Calculated properties

r²SCAN gives Sc2TiSnN (P4/mmm) (remark: With all its spins parallel, the crystal lies 6.4 meV per spin above this order in r2SCAN, which is far less than in the model. So its spins don't follow the model, and none of these values can be relied on) a mean local plus induced spin moment per Ti atom of 1.34 μ_B.

r²SCAN+U gives Ca2EuSbBr3 (P4/mmm) a mean local plus induced spin moment per Eu atom of 6.98 μ_B.

r²SCAN+U+rVV10 predicts that Cs3KMn2Br8 (P-3m1) has a mean local plus induced spin moment per Mn atom of 5 μ_B.

r²SCAN+U gives TlMn(SO4)2 (P-1) a mean local plus induced spin moment per Mn atom of 4 μ_B.